First-principles data

Within DFT-r2SCAN, BaZrPt [P4/nmm] is found to have a plasma frequency of 3.59 eV, a v_F,rms of 3.98 ×10⁵ m/s, a ρ_0 × λ of 15.8 ×10⁻¹⁶ Ω m², a smallest principal plasma frequency of 2.86 eV, a largest intraband plasma frequency of 3.91 eV and a resistivity–mean free path product along the best axis of 13.5 ×10⁻¹⁶ Ω m². Within DFT-r2SCAN, Ni2Ge [Pnma] is found to have a plasma frequency of 4.16 eV, a v_F,rms of 3.78 ×10⁵ m/s, a ρ_0 × λ of 12.2 ×10⁻¹⁶ Ω m², a smallest principal plasma frequency of 3.96 eV, a largest intraband plasma frequency of 4.28 eV and a resistivity–mean free path product along the best axis of 11.2 ×10⁻¹⁶ Ω m². BaYPdSe3 [Pnma] was studied in r2SCAN+rVV10, where its plasma frequency equals 1.56 eV, its v_F,rms equals 3.59 ×10⁵ m/s, its ρ_0 × λ equals 72.9 ×10⁻¹⁶ Ω m², its smallest principal plasma frequency equals 0.14 eV, its largest intraband plasma frequency equals 2.68 eV and its resistivity–mean free path product along the best axis equals 24.8 ×10⁻¹⁶ Ω m². BaFe2AmO5 [P4/mmm] was studied in r2SCAN+U, where its plasma frequency equals 1.43 eV, its v_F,rms equals 3.87 ×10⁵ m/s, its ρ_0 × λ equals 103 ×10⁻¹⁶ Ω m², its smallest principal plasma frequency equals 0.28 eV, its largest intraband plasma frequency equals 2.44 eV and its resistivity–mean free path product along the best axis equals 35.2 ×10⁻¹⁶ Ω m². V12Zn3Ge [Pmmm] was studied in DFT-r2SCAN, where its plasma frequency equals 1.66 eV, its v_F,rms equals 1.23 ×10⁵ m/s, its ρ_0 × λ equals 24.2 ×10⁻¹⁶ Ω m², its smallest principal plasma frequency equals 1.61 eV, its largest intraband plasma frequency equals 1.74 eV and its resistivity–mean free path product along the best axis equals 22.4 ×10⁻¹⁶ Ω m². Ag2NbF8 [C2/m] was studied in r2SCAN+rVV10, where its plasma frequency equals 1.62 eV, its v_F,rms equals 3.65 ×10⁵ m/s, its ρ_0 × λ equals 68.1 ×10⁻¹⁶ Ω m², its smallest principal plasma frequency equals 0.03 eV, its largest intraband plasma frequency equals 2.80 eV and its resistivity–mean free path product along the best axis equals 22.8 ×10⁻¹⁶ Ω m². Within DFT-r2SCAN, Hf2ZrRh [P4/mmm] is found to have a plasma frequency of 4.34 eV, a v_F,rms of 4.05 ×10⁵ m/s, a ρ_0 × λ of 11.2 ×10⁻¹⁶ Ω m², a smallest principal plasma frequency of 4.11 eV, a largest intraband plasma frequency of 4.46 eV and a resistivity–mean free path product along the best axis of 11.0 ×10⁻¹⁶ Ω m². ZrNbBi [I4/mmm] was studied in DFT-r2SCAN, where its plasma frequency equals 3.06 eV, its v_F,rms equals 3.95 ×10⁵ m/s, its ρ_0 × λ equals 21.8 ×10⁻¹⁶ Ω m², its smallest principal plasma frequency equals 2.37 eV, its largest intraband plasma frequency equals 3.36 eV and its resistivity–mean free path product along the best axis equals 18.3 ×10⁻¹⁶ Ω m².